Calculated properties

HSE06 predicts that Os on Ge's site in rutile GeO2 (P42/mnm) (charge 0, spin 1, about D2h symmetry, nucleus: Os with 6 O at 1.95 to 1.97 Å, part of the defect and with the most spin) (remark: transition-metal guests' couplings missed their lab check; the orbital term is left out, and may be large; the isotropic part lacks core polarization; in a test radical the isotropic part was over 25% off the all-electron value) has a dipolar hyperfine coupling constant T of ¹⁸⁹Os (A∥ = A_iso + 2T) of 43.9 MHz.